With vdW-DF2, we obtain for the SnCl4 adsorption complex on clean Mo(110) (coverage 0.89 per nm², reacted: split into Sn (on Mo) and 4 × Cl (on Mo), 4 Sn-Cl bonds opened) a min. d(Sn–Mo), adsorbate Sn to surface Mo of 2.83 Å.